{"formula": "Ti2SnN", "sg": "P63/mmc", "xc": "OFR2", "density of states within about 0.4 eV of the Fermi level [states/eV per atom]": 0.652}
{"formula": "CaCu6Sb4", "sg": "P3", "case": "neutral Sb interstitial, 33-atom cell", "xc": "PBEsol", "density of states within about 0.4 eV of the Fermi level [states/eV per atom]": 0.382}
{"formula": "Y₃Ni₆Al₂", "sg": "No. 229", "xc": "r2SCAN", "density of states within about 0.4 eV of the Fermi level [states/eV per atom]": 0.608}
{"formula": "ZrTiTa₂Si₈", "sg": "No. 38", "xc": "r2SCAN", "density of states within about 0.4 eV of the Fermi level [states/eV per atom]": 0.388}